DFT results

Within DFT-r2SCAN, Pd7MnP2 (space group I4/mmm, #139) is found to have a magnetization of 0.36 T and a spin polarization at the Fermi level of 16 %.

Within DFT-r2SCAN, CrRhPt14 (space group P4/mmm) is found to have a magnetization of 0.022 T and a spin polarization at the Fermi level of -23 %.

Zn4La5Sr (space group P4/mmm, #123) was studied in DFT-r2SCAN, where its magnetization equals 0.005 T and its spin polarization at the Fermi level equals 3 %.

Mg5YSr4 (space group P4/mmm, #123) was studied in DFT-r2SCAN, where its magnetization equals 0.008 T and its spin polarization at the Fermi level equals -3 %.

K4MnNp3S8 (space group R-3m) was studied in r2SCAN+rVV10, where its magnetization equals 0.17 T and its spin polarization at the Fermi level equals 100 %.

Within DFT-r2SCAN, Y3Fe6CoNi2 (space group R-3m) is found to have a magnetization of 0.99 T and a spin polarization at the Fermi level of -30 %.

Within DFT-r2SCAN, Co3RuS8 (space group R-3) is found to have a magnetization of 0.20 T and a spin polarization at the Fermi level of 100 %.

Within DFT-r2SCAN, GaZn3Y3 (space group Imm2, #44) is found to have a magnetization of 0.079 T and a spin polarization at the Fermi level of 12 %.